ordered Hg0.5Zn0.5Te in #156, +1.5% uniaxial strain parallel to [0001] | DFT (LDA) | elastic strain energy 1.455 meV/atom | uniaxial stress σ (positive in tension) 1.134 GPa
TeSe3 in #123, +0.8% uniaxial strain parallel to [001] | DFT-PBEsol (remark: doubtful) | elastic strain energy 0.324 meV/atom
Hf4TiCN4 in #160 | DFT-PBE | density ρ 12.02 g cm⁻³ | average distance from each atom to its closest neighbor 2.240 Å | length of lattice vector a 3.198 Å | c lattice constant 38.82 Å | Ti-site bond length averaged over the 6 nearest neighbours 2.200 Å
MnFe3 in P4/mmm | DFT-r2SCAN | magnetic moment 1.9 Bohr magnetons per atom
WHfS2Te2 in #187, under biaxial strain of -3% in the (0001) plane | revPBE | calculated Eg 0.0 eV
PtNiGeSi in #31, +0.75% shear, axes [100] and [010] | DFT (LDA) | electronic DOS g(EF) 0.311 states/eV per atom
HfCoNiSi2 in I-4m2, -1.5% biaxial strain in the (100) plane | PET-OMat-S (machine-learned potential) | elastic strain energy 5.383 meV/atom | mean in-plane normal stress in the tension-positive convention -4.274 GPa
ordered Mg0.4Zn0.6O in #12, +4.5% shear, axes [010] and [100] | DFT-PBE | CBM effective mass 0.24 m0